r2SCAN+rVV10 shifted to the HSE06 gap run on C14H24CuN2O10S4 in P-1 finished: refractive index extrapolated to infinite wavelength = 1.65, high-frequency relative permittivity = 2.72, refractive index n (λ = 589 nm) = 1.67, optical anisotropy Δn in the long-wavelength limit = 0.141, birefringence (λ = 589 nm) = 0.153, constringence = 44
r2SCAN+rVV10 shifted to the HSE06 gap run on C3H12Li2N6O7S in C2/c finished: refractive index extrapolated to infinite wavelength = 1.57, high-frequency relative permittivity = 2.47, refractive index n (λ = 589 nm) = 1.59, optical anisotropy Δn in the long-wavelength limit = 0.084, birefringence (λ = 589 nm) = 0.088, constringence = 60